DFT results

At the vdW-DF2 level, W4Ni11Pt (I-42m) shows a density of states N(E) averaged over approximately EF ± 0.4 eV of 0.435 states/eV per atom.
At the rSCAN level, VFeP (Pnma) shows a density of states N(E) averaged over approximately EF ± 0.4 eV of 0.652 states/eV per atom.